First-principles data

Q: What does PBEsol give for LaNb₂ScSi₂ in Ima2 (in the LuScNb₂Si₂ lattice)?
A: The average DOS within approximately ±0.4 eV of the Fermi level is 0.737 states/eV per atom.

Task: estimate the PBEsol result for Ba₈Cd₃Cu₃Zn₂ in P1.
Answer: average DOS within approximately ±0.4 eV of the Fermi level 0.890 states/eV per atom

Task: estimate the HSE06 result for Ta2TiGe3C6 in P3m1 (on the lattice of Ta2TiSi3C6).
Answer: average DOS within approximately ±0.4 eV of the Fermi level 0.248 states/eV per atom

Task: estimate the WC result for MgCd2Sc6In3 in C2/m.
Answer: average DOS within approximately ±0.4 eV of the Fermi level 0.808 states/eV per atom

Q: What does PBEsol give for NbMoTi2O8 in C222 (-3% biaxial strain in the (001) plane) (remark: doubtful: the average over energy may be far from the value at the Fermi level itself, and can even change the other way)?
A: The average DOS within approximately ±0.4 eV of the Fermi level is 0.443 states/eV per atom.

Q: What does SCAN+rVV10 give for Sc3Sb2Te in C2/m (C2/m order)?
A: The average DOS within approximately ±0.4 eV of the Fermi level is 0.432 states/eV per atom.

Task: estimate the HISS result for ScTaZn₄ in P6₃mc.
Answer: average DOS within approximately ±0.4 eV of the Fermi level 0.742 states/eV per atom

Task: estimate the PBEsol result for La3FeAl2O9 in Cmmm (+1.6% uniaxial strain along [010], other dimensions held).
Answer: average DOS within approximately ±0.4 eV of the Fermi level 0.210 states/eV per atom, spin polarization P close to the Fermi level -77.35 % and largest single-site spin moment (m_max) 1.059 μ_B

Task: estimate the r²SCAN result for TaRh in Pmma.
Answer: average DOS within approximately ±0.4 eV of the Fermi level 0.776 states/eV per atom, G_Hill 73.14 GPa, VRH-averaged elastic modulus E 200.3 GPa, Poisson's ratio (Voigt–Reuss–Hill average) 0.369, longitudinal wave speed cL in a polycrystal 4.835 km s⁻¹ and speed of sound (shear waves, polycrystal) 2.202 km s⁻¹

Q: What does AM05 give for BMnPb in P2₁/m (moments alternating up-down-up-down)?
A: The average DOS within approximately ±0.4 eV of the Fermi level is 0.643 states/eV per atom, the largest single-site spin moment (m_max) is 2.507 μ_B and the ΔE vs. the calculation with initially parallel spins is -64.11 meV per Mn atom.

Task: estimate the HSEsol result for Co₂FeNi₉ in P4/mmm.
Answer: average DOS within approximately ±0.4 eV of the Fermi level 0.291 states/eV per atom, spin polarization P close to the Fermi level -24.29 % and largest single-site spin moment (m_max) 3.456 μ_B

Task: estimate the v2-sregTM result for NbS₂Se₂W in Pm (biaxially strained by +1.6% in the (001) plane, cell otherwise fixed).
Answer: average DOS within approximately ±0.4 eV of the Fermi level 0.364 states/eV per atom

Task: estimate the vdW-DF-C09 result for Ag₂BaCuF₈ in I4̄ (remark: doubtful: the run may have ended in a false, metastable or unconverged electronic or spin state).
Answer: average DOS within approximately ±0.4 eV of the Fermi level 0.372 states/eV per atom and largest single-site spin moment (m_max) 0.000 μ_B

Task: estimate the optB88-vdW result for Ba₆CdIn₃Zn₂ in Immm.
Answer: average DOS within approximately ±0.4 eV of the Fermi level 0.753 states/eV per atom

Task: estimate the PBEsol result for Hf₂Si₄TaW₄Zr in Amm2.
Answer: average DOS within approximately ±0.4 eV of the Fermi level 0.656 states/eV per atom, G_Hill 115.5 GPa, VRH-averaged elastic modulus E 294.3 GPa, Poisson's ratio (Voigt–Reuss–Hill average) 0.275, longitudinal wave speed cL in a polycrystal 5.342 km s⁻¹ and speed of sound (shear waves, polycrystal) 2.977 km s⁻¹

Q: What does PBEsol give for Fe₂MnNi₂Pd in Pmmm (at 3 GPa)?
A: The average DOS within approximately ±0.4 eV of the Fermi level is 0.966 states/eV per atom and the largest single-site spin moment (m_max) is 2.836 μ_B.

Task: estimate the r²SCAN result for trüstedtite (trinickel tetraselenide) (ε_biax = +1.5% in the (001) plane).
Answer: average DOS within approximately ±0.4 eV of the Fermi level 0.613 states/eV per atom, E_strained − E_unstrained 3.847 meV/atom and mean in-plane stress (negative in compression) 2.235 GPa

Q: What does r²SCAN give for As₂NiSrTi in I4̄m2?
A: The average DOS within approximately ±0.4 eV of the Fermi level is 0.354 states/eV per atom.

Task: estimate the BEEF-vdW result for Ba₂MnSe₄ in Fmmm (-3% uniaxial strain parallel to [100]) (remark: not the ground state; doubtful: the average over energy may be far from the value at the Fermi level itself, and can even change the other way).
Answer: average DOS within approximately ±0.4 eV of the Fermi level 0.669 states/eV per atom

Q: What does HSE06 give for Re₄V₉ in R3̄m?
A: The average DOS within approximately ±0.4 eV of the Fermi level is 0.702 states/eV per atom.

Task: estimate the r2SCAN+SOC result for CaCoIn in Pnma.
Answer: average DOS within approximately ±0.4 eV of the Fermi level 0.988 states/eV per atom

Q: What does optPBE-vdW give for NbS2 in Pa-3?
A: The average DOS within approximately ±0.4 eV of the Fermi level is 1.030 states/eV per atom, the G_Hill is 33.96 GPa, the VRH-averaged elastic modulus E is 92.85 GPa, the ΔE relative to R3m is 395.9 meV/atom, the Poisson's ratio (Voigt–Reuss–Hill average) is 0.367 and the longitudinal wave speed cL in a polycrystal is 5.966 km s⁻¹.

Q: What does HSE06+D3(BJ) give for C₁₂H₁₂I₄CuN₂ in P1̄ (remark: doubtful: a missing or small moment may come from starting with too little spin, or none)?
A: The average DOS within approximately ±0.4 eV of the Fermi level is 0.054 states/eV per atom.

Q: What does r²SCAN give for Ca2PtRhSi2 in P21/m?
A: The average DOS within approximately ±0.4 eV of the Fermi level is 0.514 states/eV per atom.

Q: What does HSE06 give for Cu₃Fe₆Ni₂Pd in P4/mmm (ε_biax = -0.75% in the (001) plane)?
A: The average DOS within approximately ±0.4 eV of the Fermi level is 0.409 states/eV per atom, the spin polarization P close to the Fermi level is -47.32 % and the largest single-site spin moment (m_max) is 3.238 μ_B.

Task: estimate the BEEF-vdW result for Hf6Co4Si3Ge3 in Amm2.
Answer: average DOS within approximately ±0.4 eV of the Fermi level 0.734 states/eV per atom

Task: estimate the revTPSS result for C₄MoV₃ in P4/mmm.
Answer: average DOS within approximately ±0.4 eV of the Fermi level 0.564 states/eV per atom

Q: What does optB88-vdW give for AsB₂N in P3m1 (in the B₂NP lattice)?
A: The average DOS within approximately ±0.4 eV of the Fermi level is 0.297 states/eV per atom.

Q: What does PBEsol give for Co₂GeNi₂Si in P4/mmm?
A: The average DOS within approximately ±0.4 eV of the Fermi level is 0.911 states/eV per atom.

Q: What does r²SCAN give for IrSiU in Pnma (ε_biax = +1% in the (001) plane)?
A: The average DOS within approximately ±0.4 eV of the Fermi level is 0.992 states/eV per atom, the spin polarization P close to the Fermi level is 32.01 % and the largest single-site spin moment (m_max) is 1.881 μ_B.

Q: What does PBEsol give for ordered Ag₄Al₁.₅Ga₁.₅ in Pm (Pm chemical order, 42% hetero-pairs)?
A: The average DOS within approximately ±0.4 eV of the Fermi level is 0.285 states/eV per atom and the ΔE relative to the Pm ordered structure (67% unlike pairs) is -0.731 meV/atom.

Q: What does HSE06 give for AuCr₂Ni in P4/mmm (ε = +2.4% along [110], all other strain components zero)?
A: The average DOS within approximately ±0.4 eV of the Fermi level is 0.377 states/eV per atom, the spin polarization P close to the Fermi level is -10.12 % and the largest single-site spin moment (m_max) is 3.934 μ_B.